First-principles data

Within PBEsol, Reuss's bound at 300 K, LiHo2Al in Fm-3m is found to have a PBEsol Reuss bulk modulus K_R at room temperature of 52 GPa.